First-principles data

LaYNb2O8 (P2) | HSE06 (remark: doubtful: it includes the strain energy of another functional's geometry) | energy of mixing ΔE_mix (reference states: YNbO4 and LaNbO4, both in space group P2/c) 13.11 meV/atom